DFT results

the reaction CH3C(CH)CH3* → CH3C(C)CH3* + H* on Ni(111) / rev-vdW-DF2 (remark: not checked against measurements) / reaction energy (each species adsorbed separately) -0.42 eV
unsupported 6-cation-layer ZrO<sub>2</sub> (110) slab cleaved from the tetragonal P42/nmc phase, Miller indices referred to a 3.6 × 3.6 × 5.2 Å cell, NH substituted for O, 2 per 26 Å² surface cell on each side / one-shot HSE06 on r2SCAN+rVV10 orbitals and geometries (remark: this method missed its lab check; it may have no barrier to the lower form; sensitive to the arrangement of H; only metastable; the k-mesh can miss a band edge) / ionisation energy (from the bulk band edge, mean of both faces) 6.91 eV